Simulation summary

Crystal  Symmetry  Case  Functional  Remark  Result
tetragonal ordered BeTe0.75Se0.25  P-4m2  -  HSE06 with spin-orbit coupling  -  calculated band gap Eg 2.33 eV
SnGe7O16  Pmmm  -  HSE06 hybrid DFT  -  average volume per atom 9.6 Å^3/atom
tetragonal Ti4Cu2In5  I4/mmm  -  r2SCAN meta-GGA  -  magnetization M 0.00 Bohr magnetons per atom
rhombohedral Zr2Ti2C3  R-3m  (0001) face  the study of a molecule's splitting in DFT (r2SCAN, on a path from the gas that only a learned potential relaxed)  on (0001)  r²SCAN barrier height Eb for dissociative chemisorption of gaseous H2O 0.00 eV
Ti3Al2O  P4132  -  r2SCAN meta-GGA  -  average volume per atom 13.6 Å^3/atom
MAX-phase Zr2GaC  -  -  DFT-LDA  -  heat of formation -0.79 eV atom⁻¹
monoclinic KGaGeS4  P2_1  -  r2SCAN meta-GGA  -  magnetization M 0.00 Bohr magnetons per atom
orthorhombic La2AgN  Cmcm  (151) face  r2SCAN meta-GGA  -  surface energy γ 0.77 J/m2